Relaxed structures from a DFT study of one impact of a neutral 25 eV Kr atom on Si(100)-(2×1), with one H on each dimer atom; incident along the normal, on a line that passes 1.92 Å from Si 1.2 Å below the top and 0.14 Å from Si 2.5 Å below the top

They can include metastable forms, forms that only their symmetry keeps from distorting, and reference structures, such as a clean host or a free molecule. Many lattices were held, and may come from another functional. Learned potentials proposed many of the starting structures, and made any amorphous part.

A slab after an impact (48 H, 1 Kr and 144 Si atoms), relaxed in r2SCAN with the first 64 atoms held:
193
Lattice="10.8715 10.8715 0 -10.8715 10.8715 0 0 0 27.1" pbc="T T F"
H 0.806 0.806 2.006
H 1.912 1.912 2.006
H -1.914 3.522 2
H 3.524 3.524 2.006
H -0.804 4.632 2
H 4.63 4.63 2.006
H -4.63 6.241 2.006
H 0.804 6.239 2
H 6.242 6.242 2.006
H -3.524 7.348 2.006
H 7.348 7.348 2.006
H 1.914 7.35 2
H -7.35 8.957 2
H -1.912 8.959 2.006
H 3.522 8.957 2
H 8.959 8.959 2.006
H -6.239 10.068 2
H -0.806 10.066 2.006
H 4.632 10.068 2
H 10.066 10.066 2.006
H -4.632 11.675 2
H 0.806 11.677 2.006
H 6.239 11.675 2
H -3.522 12.786 2
H 1.912 12.784 2.006
H 7.35 12.786 2
H -1.914 14.393 2
H 3.524 14.395 2.006
H -0.804 15.504 2
H 4.63 15.502 2.006
H 0.804 17.111 2
H 1.914 18.222 2
Si 0 0 2.928
Si -2.718 2.718 2.928
Si 2.718 2.718 2.928
Si -5.436 5.436 2.928
Si 0 5.436 2.928
Si 5.436 5.436 2.928
Si -8.154 8.154 2.928
Si -2.718 8.154 2.928
Si 2.718 8.154 2.928
Si 8.154 8.154 2.928
Si -5.436 10.872 2.928
Si 0 10.872 2.928
Si 5.436 10.872 2.928
Si -2.718 13.589 2.928
Si 2.718 13.589 2.928
Si 0 16.307 2.928
Si -1.359 1.359 4.287
Si -4.077 4.077 4.287
Si 1.359 4.077 4.287
Si -6.795 6.795 4.287
Si -1.359 6.795 4.287
Si 4.077 6.795 4.287
Si -9.513 9.513 4.287
Si -4.077 9.513 4.287
Si 1.359 9.513 4.287
Si 6.795 9.513 4.287
Si -6.795 12.231 4.287
Si -1.359 12.231 4.287
Si 4.077 12.231 4.287
Si -4.077 14.948 4.287
Si 1.359 14.948 4.287
Si -1.359 17.666 4.287
Si -0.044 2.754 5.623
Si -2.714 5.426 5.619
Si 2.672 5.479 5.618
Si 0.005 8.146 5.62
Si -2.681 10.835 5.629
Si 2.725 10.862 5.627
Si -5.45 13.574 5.649
Si 5.436 13.588 5.629
Si -2.724 16.302 5.626
Si -0.001 19.034 5.63
Si 5.436 8.143 5.667
Si -5.418 8.151 5.669
Si -8.124 10.894 5.68
Si 8.159 10.87 5.67
Si -0.002 13.586 5.663
Si 2.709 16.319 5.669
Si 1.3 1.413 6.973
Si -1.386 4.098 7.018
Si 4.01 4.12 6.952
Si -4.063 6.742 6.988
Si 1.326 6.821 7.016
Si -1.331 9.472 6.995
Si 4.053 9.511 7.01
Si -4.018 12.212 6.96
Si 1.378 12.201 6.994
Si 6.771 12.237 7.011
Si 4.082 14.926 6.997
Si -1.382 14.966 7.004
Si -4.084 17.613 7.015
Si 1.341 17.714 7.023
Si -1.331 20.371 7.026
Si -6.742 9.534 7.086
Si -6.933 12.367 7.461
Si -2.654 8.049 8.321
Si 0.038 10.822 8.346
Si 2.513 2.907 8.401
Si -0.035 5.47 8.377
Si -8.169 8.215 8.4
Si 2.699 8.154 8.379
Si -10.817 10.867 8.39
Si 5.395 10.887 8.369
Si -2.759 13.598 8.354
Si 2.736 13.555 8.355
Si 8.123 13.607 8.368
Si -5.475 16.247 8.377
Si -0.05 16.348 8.363
Si 5.451 16.265 8.357
Si -2.711 18.984 8.358
Si -5.284 10.938 8.509
Si -3.988 9.368 9.646
Si 6.776 9.492 9.637
Si -1.373 12.183 9.602
Si 1.334 14.94 9.607
Si 4.071 17.655 9.634
Si -1.335 1.384 9.652
Si 3.996 6.715 9.691
Si 1.334 4.274 9.827
Si -1.358 6.775 9.822
Si 1.359 9.493 9.801
Si 4.06 12.226 9.813
Si -4.344 14.683 9.761
Si 6.773 14.927 9.804
Si -1.43 17.631 9.812
Si -9.373 9.664 9.857
Si -5.721 12.513 10.511
Si 5.383 8.115 10.927
Si -2.626 10.718 10.925
Si 8.156 10.869 10.928
Si -0.039 13.573 10.904
Si 2.691 16.294 10.93
Si 0.022 2.755 10.99
Si -5.446 8.127 10.969
Si 2.967 5.229 11.195
Si -2.742 5.405 11.191
Si 0.06 8.093 11.203
Si 2.691 10.872 11.205
Si 5.423 13.573 11.22
Si -2.914 16.176 11.175
Si 0.018 19.065 11.179
Si -7.878 11.15 11.291
Si -4.108 11.937 12.247
Si 1.509 6.645 12.403
Si -4.171 6.816 12.441
Si 6.617 6.82 12.445
Si 4.133 9.428 12.422
Si 9.453 9.602 12.414
Si 6.879 12.134 12.442
Si 1.223 12.303 12.422
Si -1.377 14.834 12.364
Si 3.956 15.008 12.436
Si 1.395 17.58 12.408
Si 1.382 1.581 12.507
Si -1.313 4.005 12.459
Si -6.696 9.438 12.479
Si -1.377 9.49 12.467
Si -2.378 13.025 13.471
Si -0.443 0.52 13.61
Si 7.653 8.617 13.589
Si 5.951 10.322 13.625
Si -0.597 11.385 13.617
Si 2.133 14.101 13.629
Si 0.411 15.787 13.593
Si 3.181 18.503 13.634
Si 0.358 5.077 13.718
Si 3.097 7.76 13.729
Si -3.166 8.542 13.668
Si -4.846 10.232 13.678
Si 8.681 13.054 13.656
Si 4.885 16.796 13.651
Si 1.915 3.283 14.135
Si 4.958 6.246 14.103
H -2.847 13.376 14.845
H -0.085 0.124 15.005
H -0.205 5.629 14.986
H 8.031 8.243 14.985
H 2.585 8.35 15
H 5.593 10.681 15.031
H -0.265 11.127 15.05
H 2.481 13.747 15.037
H 0.028 16.171 14.985
H 2.807 18.883 15.03
Si 3.306 4.923 15.052
H -2.782 8.132 15.051
H -5.16 10.724 15.053
H 8.311 13.4 15.062
H 5.243 16.429 15.055
H 1.367 2.712 15.413
H 5.517 6.851 15.36
Kr -5.538 13.604 16.867
